Simulation summary

FrAg3O2 (P-3m1) | r2SCAN+rVV10 | energy separation ΔE to the next valence band: 0.00 eV